First-principles data

r2SCAN meta-GGA run on AlMgSc3 [Cmcm] finished: average volume of scandium atoms by Bader partitioning = 16.5 Å^3, average volume of magnesium atoms by Bader partitioning = 14.3 Å^3, average volume of aluminum atoms by Bader partitioning = 42.5 Å^3